DFT results

cubic SrTiO3 (Pm-3m) with Si on 6.25% of the Ti sites (1.0×10²¹ cm⁻³), periodic array of neutral dopants, at the undoped r2SCAN lattice, no spin-orbit coupling by HSE06 on r2SCAN geometries (remark: not checked against measurements) => shift of the lowest split CBM level upon doping 0.032 eV, CB-edge spectral weight in the lowest split level 89 %, energy of the second-lowest split conduction-band-edge level in the doped crystal relative to the undoped edge 0.253 eV, CB-edge spectral weight in the 2nd-lowest split level 8 %
heavily Si-doped AlN (P6₃mc) at a doping level of 6.7×10²⁰ cm⁻³ (1.39% of Al replaced), q = 0 dopants in a periodic supercell, undoped-host r2SCAN lattice parameters, site symmetry C_s, scalar-relativistic by TASK on r2SCAN geometries (remark: not checked against measurements; another form is close in energy, and other methods may prefer it) => energy change from undoped to doped crystal for the lowest majority-spin sublevel of the conduction band minimum -1.363 eV, spectral weight of the lowest sublevel of the split conduction band edge (majority spin) 8 %, shift ΔE of the second-lowest CBM-derived majority-spin level upon doping 0.022 eV, spectral weight of the second-lowest level into which the conduction band edge splits, majority spin 90 %
4H-SiC (P63mc) doped with selenium to 3.0×10²¹ cm⁻³ (6.25% of the carbon sites), ordered array of neutral impurities on hexagonal (h) sites, 4 nearest-neighbor Si, pure host's r2SCAN lattice, local symmetry 3m, spin-orbit coupling neglected by HSE06 on r2SCAN geometries (remark: not checked against measurements; the structure may be peculiar to so small a cell; another form is close in energy, and other methods may prefer it; the conduction band edge is ill-defined) => shift of the lowest split CBM level upon doping -3.041 eV, CB-edge spectral weight in the lowest split level 11 %, energy of the second-lowest split conduction-band-edge level in the doped crystal relative to the undoped edge -0.373 eV, CB-edge spectral weight in the 2nd-lowest split level 16 %, shift of the third-lowest component of the split CBM relative to the undoped CBM -0.099 eV, spectral weight of level 3 (third-lowest in energy) of the split conduction band edge 39 %
Se-site-doped 2H-WSe2 (P63/mmc) with an atomic ratio Ge/(Se + Ge) of 2.08% (6.7×10²⁰ cm⁻³), bulk layered compound, periodic impurities in the neutral charge state, lattice vectors from r2SCAN+rVV10 before doping, SOC off by r2SCAN on r2SCAN+rVV10 geometries (remark: not checked against measurements) => shift of the lowest split CBM level upon doping -0.050 eV, CB-edge spectral weight in the lowest split level 32 %, energy of the second-lowest split conduction-band-edge level in the doped crystal relative to the undoped edge 0.034 eV, CB-edge spectral weight in the 2nd-lowest split level 54 %
diamond (Fd-3m) with Al_C defects at a concentration of 2.8×10²¹ cm⁻³ (site fraction 1.56%), neutral dopants arranged periodically, fixed undoped r2SCAN cell, without spin-orbit interaction by LAK on r2SCAN geometries (remark: not checked against measurements; its carriers are neither clearly free nor bound) => energy shift of the lowest minority-spin split CBM level relative to the undoped host 0.030 eV, share of the minority-spin CBM spectral weight carried by the lowest split level 48 %, energy shift on doping of the second-lowest component of the split conduction band minimum in the minority-spin channel 0.132 eV, spectral weight of the 2nd-lowest sublevel of the split CB edge for minority spin 44 %
orthorhombic MgZnO2 (Pmc2₁) doped with Sb at 3.12% of the Zn sites, i.e. 6.6×10²⁰ Sb per cm³, ordered alloy, periodic neutral dopants, undoped r2SCAN lattice, site symmetry m, no SOC by r²SCAN (remark: not checked against measurements; another form is close in energy, and other methods may prefer it) => shift of the lowest split CBM level upon doping -1.565 eV, CB-edge spectral weight in the lowest split level 19 %, energy of the second-lowest split conduction-band-edge level in the doped crystal relative to the undoped edge 0.225 eV, CB-edge spectral weight in the 2nd-lowest split level 80 %
GaSb (F-43m) with S on 1.56% of the Sb sites (2.7×10²⁰ cm⁻³), periodic array of neutral dopants, at the undoped r2SCAN+rVV10 lattice, no spin-orbit coupling by TASK on r2SCAN geometries (remark: not checked against measurements; the conduction band edge is ill-defined) => shift of the lowest split CBM level upon doping -0.318 eV, CB-edge spectral weight in the lowest split level 47 %, energy of the second-lowest split conduction-band-edge level in the doped crystal relative to the undoped edge 0.095 eV, CB-edge spectral weight in the 2nd-lowest split level 46 %
InAs (F-43m) with Cl replacing 3.12% of the As atoms (5.6×10²⁰ cm⁻³), periodic array of neutral dopants, at the undoped r2SCAN+rVV10 lattice, site symmetry mm2, no spin-orbit coupling by HSE06 on r2SCAN geometries (remark: not checked against measurements; the host is distorted throughout the cell; the conduction band edge is ill-defined) => shift of the lowest split CBM level upon doping -0.964 eV, CB-edge spectral weight in the lowest split level 18 %, energy of the second-lowest split conduction-band-edge level in the doped crystal relative to the undoped edge -0.359 eV, CB-edge spectral weight in the 2nd-lowest split level 7 %, shift of the third-lowest component of the split CBM relative to the undoped CBM 0.284 eV, spectral weight of level 3 (third-lowest in energy) of the split conduction band edge 66 %
BP (F-43m) with Be on 3.12% of the B sites (1.3×10²¹ cm⁻³), periodic array of neutral dopants, at the undoped r2SCAN lattice, no spin-orbit coupling by LAK on r2SCAN geometries (remark: not checked against measurements) => shift of the lowest split CBM level upon doping 0.082 eV, CB-edge spectral weight in the lowest split level 89 %, energy of the second-lowest split conduction-band-edge level in the doped crystal relative to the undoped edge 0.207 eV, CB-edge spectral weight in the 2nd-lowest split level 9 %
β-Ga2O3 (space group C2/m) doped with 1.6×10²¹ cm⁻³ Bi (4.17% substitution on the Ga sublattice), neutral dopant in a periodic supercell, site coordinated by 6 O, undoped r2SCAN lattice parameters, C_s site symmetry, without SOC by HSE06 on r2SCAN geometries (remark: not checked against measurements; the conduction band edge is ill-defined) => shift of the lowest split CBM level upon doping -2.725 eV, CB-edge spectral weight in the lowest split level 21 %, energy of the second-lowest split conduction-band-edge level in the doped crystal relative to the undoped edge 0.381 eV, CB-edge spectral weight in the 2nd-lowest split level 77 %
Zn2SnO4 (P4122) doped with Sb on 3.12% of the Zn sites (7.7×10²⁰ cm⁻³), neutral dopant in a periodic supercell, site coordinated by 4 O, undoped r2SCAN lattice parameters, site symmetry 2, without SOC by TASK on r2SCAN geometries (remark: not checked against measurements) => shift of the lowest split CBM level upon doping -2.047 eV, CB-edge spectral weight in the lowest split level 16 %, energy of the second-lowest split conduction-band-edge level in the doped crystal relative to the undoped edge 0.193 eV, CB-edge spectral weight in the 2nd-lowest split level 82 %
SiGe:O (F-43m, [O] = 1.5×10²¹ cm⁻³, 6.25% of the Si sublattice), ordered alloy, periodic array of neutral dopants, at the undoped r2SCAN lattice, site symmetry mm2, no spin-orbit coupling by HSE06 on r2SCAN geometries (remark: not checked against measurements; the host is distorted throughout the cell; another form is close in energy, and other methods may prefer it) => shift of the lowest split CBM level upon doping -0.359 eV, CB-edge spectral weight in the lowest split level 9 %, energy of the second-lowest split conduction-band-edge level in the doped crystal relative to the undoped edge 0.319 eV, CB-edge spectral weight in the 2nd-lowest split level 75 %
γ-polytype InSe (R3m) where Ge occupies 6.25% of the In sites, dopant density 1.1 × 10²¹ cm⁻³, bulk layered, fixed cell of the undoped crystal (r2SCAN+rVV10), periodic neutral dopants, upper-half site (along z) with 3 Se and 1 In nearest neighbors, 3m site, SOC excluded by TASK on r2SCAN+rVV10 geometries (remark: not checked against measurements; another form is close in energy, and other methods may prefer it; its carriers are neither clearly free nor bound; the conduction band edge is ill-defined) => energy shift of the lowest minority-spin split CBM level relative to the undoped host -0.749 eV, share of the minority-spin CBM spectral weight carried by the lowest split level 30 %, energy shift on doping of the second-lowest component of the split conduction band minimum in the minority-spin channel 0.154 eV, spectral weight of the 2nd-lowest sublevel of the split CB edge for minority spin 65 %
4H-SiC (P63mc) with S on 1.56% of the C sites (7.6×10²⁰ cm⁻³), periodic array of neutral dopants, site beside 4 Si (hexagonal), at the undoped r2SCAN lattice, site symmetry m, no spin-orbit coupling by r²SCAN (remark: not checked against measurements; another form is close in energy, and other methods may prefer it) => shift of the lowest split CBM level upon doping -0.886 eV, CB-edge spectral weight in the lowest split level 13 %, energy of the second-lowest split conduction-band-edge level in the doped crystal relative to the undoped edge -0.041 eV, CB-edge spectral weight in the 2nd-lowest split level 75 %, shift of the third-lowest component of the split CBM relative to the undoped CBM 0.139 eV, spectral weight of level 3 (third-lowest in energy) of the split conduction band edge 7 %
InGaZnO4 (R3m) doped with lead to 7.7×10²⁰ atoms/cm³ (6.25% of the indium sites), Ga and Zn on separate crystal planes, periodically arranged neutral dopants, cell fixed to the undoped r2SCAN one, spin-orbit interaction omitted by LAK on r2SCAN geometries (remark: not checked against measurements; its carriers are neither clearly free nor bound; the conduction band edge is ill-defined) => energy change from undoped to doped crystal for the lowest majority-spin sublevel of the conduction band minimum -0.789 eV, spectral weight of the lowest sublevel of the split conduction band edge (majority spin) 43 %, shift ΔE of the second-lowest CBM-derived majority-spin level upon doping 0.440 eV, spectral weight of the second-lowest level into which the conduction band edge splits, majority spin 57 %
GaN (P63mc) with Pb on 2.78% of the Ga sites (1.2×10²¹ cm⁻³), periodic array of neutral dopants, at the undoped r2SCAN lattice, no spin-orbit coupling by LAK on r2SCAN geometries (remark: not checked against measurements; the conduction band edge is ill-defined) => energy change from undoped to doped crystal for the lowest majority-spin sublevel of the conduction band minimum -0.969 eV, spectral weight of the lowest sublevel of the split conduction band edge (majority spin) 43 %, shift ΔE of the second-lowest CBM-derived majority-spin level upon doping 0.442 eV, spectral weight of the second-lowest level into which the conduction band edge splits, majority spin 56 %